Simulation summary

harmonic transition-state theory on optB88-vdW//rev-vdW-DF2 gives the reaction N2H4* → NH2NH* + H* on Mo(110) precovered with 6.2 I per nm² (1.12 nm² cell) (remark: the same calculation in rev-vdW-DF2 missed its lab check on clean surfaces' barriers) a base-10 logarithm of the forward reaction rate constant in s⁻¹ at 200 °C of 6.0, a base-10 logarithm of the forward reaction rate constant in s⁻¹ at 300 °C of 7.3, a base-10 logarithm of the forward reaction rate constant in s⁻¹ at 400 °C of 8.1 and a log₁₀(k_−1/s⁻¹), reverse step, per site with θ = 1 for each reacting adsorbate, T = 300 °C of -1.5.
harmonic transition-state theory on r2SCAN+rVV10//rev-vdW-DF2 gives the reaction HI* → H* + I* on Al-terminated θ-CuAl2(001) precovered with 6.8 I per nm² (simulation cell of 1.46 nm² in the surface plane) (remark: the same calculation in rev-vdW-DF2 missed its lab check on clean surfaces' barriers; the surface itself rearranges; the barrier may be too low, as DFT didn't follow the whole path) a base-10 logarithm of the forward reaction rate constant in s⁻¹ at 200 °C of 5.0, a base-10 logarithm of the forward reaction rate constant in s⁻¹ at 300 °C of 6.2, a base-10 logarithm of the forward reaction rate constant in s⁻¹ at 400 °C of 7.1, a log₁₀(k_−1/s⁻¹), reverse step, per site with θ = 1 for each reacting adsorbate, T = 300 °C of 4.6 and a log10 of the reactive sticking coefficient at 300 °C, neglecting site blocking by the layer of -6.0.
harmonic transition-state theory on r2SCAN+rVV10//rev-vdW-DF2 predicts that the elementary step cyclo[C(CHCH)CH(O)CHCHCH]* + O* -> cyclo[C(CHC)CH(O)CHCHCH]* + OH* on the Rh(100) surface (remark: the same calculation in rev-vdW-DF2 missed its lab check on barriers) has a log10 of the forward reaction rate per site in s⁻¹ at unit coverages and 200 °C of 4.2, a log10 of the forward reaction rate per site in s⁻¹ at unit coverages and 300 °C of 5.7, a log10 of the forward reaction rate per site in s⁻¹ at unit coverages and 400 °C of 6.7 and a log₁₀(k_−1/s⁻¹), reverse step, per site with θ = 1 for each reacting adsorbate, T = 300 °C of 4.9.
harmonic transition-state theory on optB88-vdW//rev-vdW-DF2 gives HCHO(a) → CH2(a) + O(a) on the Al-terminated (100) face of NiAl (remark: the same calculation in rev-vdW-DF2 missed its lab check on barriers) a base-10 logarithm of the forward reaction rate constant in s⁻¹ at 200 °C of 7.3, a base-10 logarithm of the forward reaction rate constant in s⁻¹ at 300 °C of 8.4, a base-10 logarithm of the forward reaction rate constant in s⁻¹ at 400 °C of 9.2, a log₁₀(k_−1/s⁻¹), reverse step, per site with θ = 1 for each reacting adsorbate, T = 300 °C of -5.2 and a log10 of the fraction of gas-phase collisions with the surface that lead to reaction at 300 °C of 0.0.
harmonic transition-state theory on RPBE//rev-vdW-DF2 predicts that the reaction Mo(N(CH3)2)4* → Mo(CH3NCH2)(N(CH3)2)3* + H* on Si-terminated tetragonal MoSi2(112) has a base-10 logarithm of the forward reaction rate constant in s⁻¹ at 200 °C of 1.6, a base-10 logarithm of the forward reaction rate constant in s⁻¹ at 300 °C of 3.6, a base-10 logarithm of the forward reaction rate constant in s⁻¹ at 400 °C of 5.0, a log₁₀(k_−1/s⁻¹), reverse step, per site with θ = 1 for each reacting adsorbate, T = 300 °C of -0.4 and a log10 of the fraction of gas-phase collisions with the surface that lead to reaction at 300 °C of -18.4.
harmonic transition-state theory on optB88-vdW//rev-vdW-DF2 gives the reaction CHCCCO* → CHCC* + CO* on Ir(100) (remark: the same calculation in rev-vdW-DF2 missed its lab check on barriers) a base-10 logarithm of the forward reaction rate constant in s⁻¹ at 200 °C of 9.1, a base-10 logarithm of the forward reaction rate constant in s⁻¹ at 300 °C of 9.9, a base-10 logarithm of the forward reaction rate constant in s⁻¹ at 400 °C of 10.4 and a log₁₀(k_−1/s⁻¹), reverse step, per site with θ = 1 for each reacting adsorbate, T = 300 °C of 2.8.
harmonic transition-state theory on r2SCAN+rVV10//rev-vdW-DF2 gives the reaction Ti(NH3)CpCl* → TiCpCl* + NH3* on N/Ti-terminated TiN(100) (remark: the same calculation in rev-vdW-DF2 missed its lab check on barriers) a base-10 logarithm of the forward reaction rate constant in s⁻¹ at 200 °C of 12.2, a base-10 logarithm of the forward reaction rate constant in s⁻¹ at 300 °C of 12.4, a base-10 logarithm of the forward reaction rate constant in s⁻¹ at 400 °C of 12.5 and a log₁₀(k_−1/s⁻¹), reverse step, per site with θ = 1 for each reacting adsorbate, T = 300 °C of 10.2.
harmonic transition-state theory on RPBE//rev-vdW-DF2 predicts that AlH(CH2CHCH2)(a) → Al(CH2CHCH2)(a) + H(a) on the Al-terminated (10-11) face of Ni2Al3 has a base-10 logarithm of the forward reaction rate constant in s⁻¹ at 200 °C of 10.1, a base-10 logarithm of the forward reaction rate constant in s⁻¹ at 300 °C of 10.6, a base-10 logarithm of the forward reaction rate constant in s⁻¹ at 400 °C of 11.1 and a log₁₀(k_−1/s⁻¹), reverse step, per site with θ = 1 for each reacting adsorbate, T = 300 °C of 10.8.
harmonic transition-state theory on r2SCAN+rVV10//rev-vdW-DF2 predicts that SiI2OCH(CH2N(CH3)2)(CH3)* → dmap* + SiI2* over NiSi(010), Ni/Si termination, axes b < a < c (dmap: 1-dimethylamino-2-propoxide) (remark: the same calculation in rev-vdW-DF2 missed its lab check on barriers; the surface itself rearranges) has a base-10 logarithm of the forward reaction rate constant in s⁻¹ at 200 °C of 6.7, a base-10 logarithm of the forward reaction rate constant in s⁻¹ at 300 °C of 7.8, a base-10 logarithm of the forward reaction rate constant in s⁻¹ at 400 °C of 8.5 and a log₁₀(k_−1/s⁻¹), reverse step, per site with θ = 1 for each reacting adsorbate, T = 300 °C of 1.3.
harmonic transition-state theory on r2SCAN+rVV10//rev-vdW-DF2 gives the reaction Ru(cyclo[C(C(CH3)2)CHCHC(CH3)CHCH])* → Ru* + cyclo[C(C(CH3)2)CHCHC(CH3)CHCH]* on Ru(0001) (remark: the same calculation in rev-vdW-DF2 missed its lab check on barriers; an adsorbate's ring lies on the surface, and has nearly left its metal; the barrier may be too low, as DFT didn't follow the whole path) a base-10 logarithm of the forward reaction rate constant in s⁻¹ at 200 °C of 7.2, a base-10 logarithm of the forward reaction rate constant in s⁻¹ at 300 °C of 8.0 and a base-10 logarithm of the forward reaction rate constant in s⁻¹ at 400 °C of 8.5.
harmonic transition-state theory on RPBE//rev-vdW-DF2 predicts that the reaction Hf(N(CH3)2)3(NH)* → Hf(N(CH3)2)3N* + H* on Hf/N-terminated HfN(100) has a base-10 logarithm of the forward reaction rate constant in s⁻¹ at 200 °C of -3.6, a base-10 logarithm of the forward reaction rate constant in s⁻¹ at 300 °C of -0.8, a base-10 logarithm of the forward reaction rate constant in s⁻¹ at 400 °C of 1.2 and a log₁₀(k_−1/s⁻¹), reverse step, per site with θ = 1 for each reacting adsorbate, T = 300 °C of -1.2.
harmonic transition-state theory on RPBE//rev-vdW-DF2 predicts that the surface reaction SiClN(CH3)2_ads → N(CH3)2_ads + SiCl_ads at the Co/Si-terminated (110) surface of CoSi2 has a base-10 logarithm of the forward reaction rate constant in s⁻¹ at 200 °C of 10.1, a base-10 logarithm of the forward reaction rate constant in s⁻¹ at 300 °C of 10.7, a base-10 logarithm of the forward reaction rate constant in s⁻¹ at 400 °C of 11.1 and a log₁₀(k_−1/s⁻¹), reverse step, per site with θ = 1 for each reacting adsorbate, T = 300 °C of 4.0.
harmonic transition-state theory on r2SCAN+rVV10//rev-vdW-DF2 predicts that the splitting of surface-bound SiH3N(CH3)2 into adsorbed SiH2N(CH3)2 and one hydrogen adatom on the silicon-terminated (10-12) face of TaSi2 precovered with 6.5 iodine atoms per square nanometer (simulation cell of 1.53 nm² in the surface plane) (remark: the same calculation in rev-vdW-DF2 missed its lab check on clean surfaces' barriers; the surface itself rearranges; an adsorbed state may be short-lived; it may split as it lands; the search may have missed a lower arrangement of the layer; may be too fast, as any rise to the separated fragments isn't counted) has a base-10 logarithm of the forward reaction rate constant in s⁻¹ at 200 °C of -10.9, a base-10 logarithm of the forward reaction rate constant in s⁻¹ at 300 °C of -7.4 and a base-10 logarithm of the forward reaction rate constant in s⁻¹ at 400 °C of -4.9.
harmonic transition-state theory on optB88-vdW//rev-vdW-DF2 gives the reaction CoCp2* → Co(Cp)* + (Cp)* on Co/Si-terminated CoSi(100) precovered with 14.1 Si per nm² (simulation cell of 1.56 nm² in the surface plane) (remark: the same calculation in rev-vdW-DF2 missed its lab check on clean surfaces' barriers; DFT didn't follow the whole path; may be too fast, as any rise to the separated fragments isn't counted) a base-10 logarithm of the forward reaction rate constant in s⁻¹ at 200 °C of 0.1, a base-10 logarithm of the forward reaction rate constant in s⁻¹ at 300 °C of 2.4, a base-10 logarithm of the forward reaction rate constant in s⁻¹ at 400 °C of 3.9 and a log10 of the fraction of gas-phase collisions with the surface that lead to reaction at 300 °C of -5.9.
harmonic transition-state theory on RPBE//rev-vdW-DF2 gives the bond-breaking step that turns adsorbed TiI2 into adsorbed TiI plus iodine adatom on Si/Ti-terminated Ti5Si3(0001) a base-10 logarithm of the forward reaction rate constant in s⁻¹ at 200 °C of 11.4, a base-10 logarithm of the forward reaction rate constant in s⁻¹ at 300 °C of 11.6 and a base-10 logarithm of the forward reaction rate constant in s⁻¹ at 400 °C of 11.7.
harmonic transition-state theory on rev-vdW-DF2 gives the reaction TaF5* + H* → TaF4* + HF* on Al-terminated Al3Ta(110) precovered with 17.2 H per nm² (1.4 nm² cell) (remark: this method missed its lab check on clean surfaces' barriers; the surface itself rearranges; the barrier may be too high, as the path starts above the reactants' lowest state; the layer rearranges into a higher form than its reference, and a lower one may exist; the search may have missed a lower arrangement of the layer; may include a further rebuilding of the surface; only an estimate, as no saddle converged; may be too fast, as any rise to the separated fragments isn't counted) a log10 of the forward reaction rate per site in s⁻¹ at unit coverages and 200 °C of -31.4, a log10 of the forward reaction rate per site in s⁻¹ at unit coverages and 300 °C of -23.9 and a log10 of the forward reaction rate per site in s⁻¹ at unit coverages and 400 °C of -18.6.
harmonic transition-state theory on rev-vdW-DF2 gives SiCl3CH3* dissociating to CH3* + SiCl3* on Si/Ti-terminated C54 TiSi2(131) in the a < b < c axis convention (remark: this method missed its lab check on barriers; the path may rise further; only an estimate, as no saddle converged; further bonds break past the saddle) a base-10 logarithm of the forward reaction rate constant in s⁻¹ at 200 °C of 5.4, a base-10 logarithm of the forward reaction rate constant in s⁻¹ at 300 °C of 6.5, a base-10 logarithm of the forward reaction rate constant in s⁻¹ at 400 °C of 7.2, a log₁₀(k_−1/s⁻¹), reverse step, per site with θ = 1 for each reacting adsorbate, T = 300 °C of -2.1 and a log10 of the fraction of gas-phase collisions with the surface that lead to reaction at 300 °C of -1.8.
harmonic transition-state theory on optB88-vdW//rev-vdW-DF2 gives the reaction Ru(Me-amd)2(CO)2* + H* → Ru(Me-amd)(CO)2* + HMe-amd* on Al/Ru-terminated RuAl(110) (HMe-amd: N,N'-dimethylacetamidine, Me-amd: N,N'-dimethylacetamidinate) (remark: the same calculation in rev-vdW-DF2 missed its lab check on barriers; only an estimate, as no saddle converged) a log10 of the forward reaction rate per site in s⁻¹ at unit coverages and 200 °C of 3.9, a log10 of the forward reaction rate per site in s⁻¹ at unit coverages and 300 °C of 5.9, a log10 of the forward reaction rate per site in s⁻¹ at unit coverages and 400 °C of 7.2 and a log₁₀(k_−1/s⁻¹), reverse step, per site with θ = 1 for each reacting adsorbate, T = 300 °C of 2.7.
harmonic transition-state theory on RPBE//rev-vdW-DF2 gives the reaction MoO2Br2* + SiH3* → MoO2Br* + SiH3Br* on Si-terminated Mo5Si3(110) (remark: a much lower path may exist; further bonds break past the saddle) a log10 of the forward reaction rate per site in s⁻¹ at unit coverages and 200 °C of -4.6, a log10 of the forward reaction rate per site in s⁻¹ at unit coverages and 300 °C of -1.4, a log10 of the forward reaction rate per site in s⁻¹ at unit coverages and 400 °C of 0.9 and a log₁₀(k_−1/s⁻¹), reverse step, per site with θ = 1 for each reacting adsorbate, T = 300 °C of -1.7.
harmonic transition-state theory on r2SCAN+rVV10//rev-vdW-DF2 predicts that the reaction SiIN(C(CH3)(NCH3))(CH3)* → SiN(C(CH3)(NCH3))(CH3)* + I* on Sc/Si-terminated ScSi(010) (axes c < a < b) (remark: the same calculation in rev-vdW-DF2 missed its lab check on barriers) has a base-10 logarithm of the forward reaction rate constant in s⁻¹ at 200 °C of 12.0, a base-10 logarithm of the forward reaction rate constant in s⁻¹ at 300 °C of 12.1, a base-10 logarithm of the forward reaction rate constant in s⁻¹ at 400 °C of 12.2 and a log₁₀(k_−1/s⁻¹), reverse step, per site with θ = 1 for each reacting adsorbate, T = 300 °C of -0.8.
harmonic transition-state theory on optB88-vdW//rev-vdW-DF2 predicts that the reaction Al(CH3CH(CH2)CH3)2(Cp)* → Al(CH3CH(CH2)CH3)(Cp)* + CH3CH(CH2)CH3* on Al/Cu-terminated η2-CuAl(001) (axes b < c < a) (remark: the same calculation in rev-vdW-DF2 missed its lab check on barriers; an adsorbate's ring lies on the surface, and has nearly left its metal) has a base-10 logarithm of the forward reaction rate constant in s⁻¹ at 200 °C of 11.0, a base-10 logarithm of the forward reaction rate constant in s⁻¹ at 300 °C of 11.5 and a base-10 logarithm of the forward reaction rate constant in s⁻¹ at 400 °C of 11.9.
harmonic transition-state theory on optB88-vdW//rev-vdW-DF2 predicts that CH3C(ads) → CH2C(ads) + H(ads) on Al-terminated D023-ZrAl3(110) (remark: the same calculation in rev-vdW-DF2 missed its lab check on barriers) has a base-10 logarithm of the forward reaction rate constant in s⁻¹ at 200 °C of 7.1, a base-10 logarithm of the forward reaction rate constant in s⁻¹ at 300 °C of 8.0, a base-10 logarithm of the forward reaction rate constant in s⁻¹ at 400 °C of 8.6 and a log₁₀(k_−1/s⁻¹), reverse step, per site with θ = 1 for each reacting adsorbate, T = 300 °C of 7.7.